Simulation summary

SCAN+rVV10 predicts that the point defect H_O (site 1 of 5) in ScBaNaSi2O7 [P21/m] (1/14 substitution) (remark: doubtful: it includes the strain energy of another functional's geometry) has a ΔE_sub of 7.2 eV.

GGA-PBEsol gives HfTi2Ir2PdZnIn2 [Amm2] a density of states N(E) averaged over approximately E_F ± 0.4 eV of 0.542 states/eV per atom and an enthalpy of mixing ΔH_mix from the Amm2 end members Ti3Ir2PdZnIn2 and Hf3Ir2PdZnIn2 of 11.48 meV/atom.

DSH predicts that the point defect F_O (4-fold site) in M-TaGdO4 (x_F = 12.5%) (remark: doubtful: the run may have ended in a false, metastable or unconverged electronic or spin state) has a net μ_spin per cell of 13 μ_B.

MACE-MPA-0 (machine-learned potential) gives the point defect S_Se (site 1 of 2) in Sc5SbSe4 [C2/m] (1/12 substitution) a ΔE_sub of -0.5 eV.

r²SCAN predicts that ordered In0.125Ga0.875P0.625As0.375 [Cm] has a computed widest gap in the density of states around E_F of 1.486 eV and a computed gap between the highest occupied and lowest unoccupied levels of 1.486 eV.

PET-OMat-S+D3(BJ) (machine-learned potential) gives the point defect Te_Sb (site 1 of 6) in ordered In0.625Al0.375As0.25Sb0.75 [Pm] (1/12 substitution) a ΔE_sub of -0.3 eV.

r²SCAN gives a (101) film of Mg2Y3Sc (about 14 Å thick ({301} on the underlying tetragonal axes)) a density of states N(E) averaged over approximately E_F ± 0.2 eV of 1.458 states/eV per atom.

r2SCAN+rVV10 gives the neutral point defect N_i in AuPt [P4/nmm] (calculated in a cell of 36 atoms) a density of states N(E) averaged over approximately E_F ± 0.4 eV of 0.667 states/eV per atom.

LDA predicts that a PuTe(110) slab [Fm-3m] (8.7-Å-thick slab) has a density of states N(E) averaged over approximately E_F ± 0.2 eV of 4.655 states/eV per atom, a degree of spin polarisation around E_F of 94.16 % and a maximum local spin moment of 5.351 μ_B.

r²SCAN gives the neutral point defect Nb_W (next to 4 Nb and 4 W) in W3Nb [Fm-3m] (calculated in a cell of 32 atoms) a density of states N(E) averaged over approximately E_F ± 0.4 eV of 0.411 states/eV per atom.

PET-OMat-S (machine-learned potential) predicts that the point defect B_Ge (site 10 of 12) in ordered Sn0.25Ge0.75 [Cm] (1/36 substitution) has a ΔE_sub of 1.5 eV.

GW (G0W0 from r2SCAN) gives the point defect Mn_Zn (4-fold site) in tetragonal TiZn2O4 (1/8 substitution) a computed widest gap in the density of states around E_F of 3.702 eV and a computed gap between the highest occupied and lowest unoccupied levels of 3.702 eV. As measured, undoped TiZn2O4 (cubic inverse spinel, Fd-3m) has an optical gap of 3.56 eV (direct Tauc plot, phase assigned within multiphase powder, diffuse reflectance Tauc plot).

MACE-MPA-0 (machine-learned potential) predicts that Ni2SnAs [Pmmn] has a lowest zone-center optical phonon frequency (negative if imaginary) of 74.47 1/cm.

HSE predicts that the point defect Sc_Ta in Al2Ta3C [P4132] (1/12 substitution) has a ΔE_sub of 0.3 eV.

GGA-PBEsol gives a Fe2PrSi2(101) slab [I4/mmm] (7.3-Å-thick slab) a net spin moment of 0.8 μB per atom.

MACE-MPA-0 (machine-learned potential) gives a neutral Re-on-Se antisite defect (site 4 of 4) in Nb2WReSe8 [Pmm2, No. 25] (24-site supercell, all Δμ = 0 relative to the elemental phases) (remark: doubtful: it includes the strain energy of another functional's geometry) a formation energy E_f of 4.9 eV.

HSEsol predicts that TiV5 [Cmmm] has a computed energy band gap of 0.0 eV.

GGA-PBEsol predicts that Ag3CrS4 [Fmm2] has a density of states N(E) averaged over approximately E_F ± 0.4 eV of 0.344 states/eV per atom, a degree of spin polarisation around E_F of 67.75 % and a maximum local spin moment of 1.155 μ_B.

r²SCAN gives In substituting for Cd (site 1 of 3) in Cd3ZnSe2Te2 [Pmm2] (1 in 12) a cell length a of 4.413 Å, a unit-cell edge length b of 4.414 Å, a lattice parameter c of 12.56 Å, an average distance from the impurity site to the 4 nearest atoms of 2.816 Å and a ΔV/V (per-atom volumes) of 1.095 %.

rMS-RPBEl predicts that Ti substituting for Fe (12-fold site) in Fe5Al8 [I-43m] (1 in 10) has a density of states N(E) averaged over approximately E_F ± 0.4 eV of 0.482 states/eV per atom, a degree of spin polarisation around E_F of -22.12 %, a net μ_spin per cell of 16.61 μ_B and a maximum local spin moment of 2.300 μ_B.

r2SCAN+rVV10 predicts that a HgMnK2Cl6(110) slab [P-1] (7.2-Å-thick slab) (remark: not the ground state) has a net spin moment of 0.5 μB per atom.

r²SCAN gives the neutral point defect v_In (site 2 of 2) in In2CdSe4 [I-42m] (calculated in a cell of 28 atoms) a mean outward displacement of first-shell atoms from the defect site of -0.280 Å and a maximum host-atom displacement of 1.464 Å.

PBEsol+DMFT gives Rh11AgIr3Fe [P4/mmm] a maximum long-time d-shell magnetic moment in the paramagnetic phase of 2.777 μ_B and a largest instantaneous d-shell magnetic moment of 2.937 μ_B.

HSE predicts that a ZnAg2Ca3(101) slab [P4/mmm] (3.4-Å-thick slab) has a computed energy band gap of 0.0 eV.